An Al atom (bonded to 3 Cl, and to O of the surface) of intact adsorbed AlCl3 on hydroxylated α-Al2O3(0001) (15.3 bridging OH/nm²) (0.73 nm⁻² coverage) was studied in HSE06 ΔSCF on r²SCAN+rVV10 geometries (remark: its lab check passed, but had no case like this), where its Al 2p3/2 binding energy shift relative to the substrate peak equals 2.15 eV. A surface Al atom (bonded to 6 Ru and 3 Al, and to S of the adsorbate; level with the adsorbate-free surface's top heavy atom) beside reacted H2S (split into S (on Al and Ru) and 2 × H (on Ru)) on bare RuAl(110) (coverage 1.00 per nm²) was studied in RPBE ΔSCF on r²SCAN+rVV10 geometries (remark: its lab check passed, but had no case like this; other products may be lower), where its Al 2p3/2 binding energy shift relative to the substrate peak equals 0.50 eV. Within HSE06 ΔSCF on r²SCAN+rVV10 geometries, a surface Al atom (bonded to 3 N, and to O of the adsorbate; level with the adsorbate-free surface's top heavy atom; Al-N 1.80 to 1.90 Å, Al-adsorbate O 1.86 Å) beside reacted acetic acid (split into C2H3O2 (on Al) and H (on N)) on clean (10-10)-oriented AlN surface (1.08 nm⁻² coverage) (remark: its lab check passed, but had no case like this; other products may be lower) is found to have an Al 2p3/2 binding energy shift relative to the substrate peak of 0.45 eV. A surface Al atom (bonded to 6 Ni and 2 Al, and to F of the adsorbate; 0.2 Å above the adsorbate-free surface's top heavy atom; one of 2 alike) beside intact adsorbed SiF4 on clean (110)-oriented NiAl surface (1.08 nm⁻² coverage) was studied in PBEsol ΔSCF on r²SCAN+rVV10 geometries (remark: its lab check passed, but had no case like this; partly dissociated, with a bond stretched by over 18%), where its Al 2p3/2 binding energy shift relative to the substrate peak equals 0.59 eV.